Computed values

TASK gives a near-interface N_O defect in a-Al2O3/In2O3(001) (bixbyite) (distance to interface 1: 7.2 Å, bixbyite In2O3 side) (remark: one site in one model; one charge is only metastable; the defect moves or rebonds away from this site; an unsure charge correction; the same calculation in HSE06 missed its lab check) an E(+5/+4) − EV in bixbyite In2O3 of -0.01 eV.